Compound	Space group	Functional	Remark	Alloy formation enthalpy from the Ama2 parent compounds YCuSnS3 and InCuSnS3 [meV per atom]
YInCu2Sn2S6	C2	HSE06 hybrid DFT	doubtful: it includes the strain energy of another functional's geometry	2.385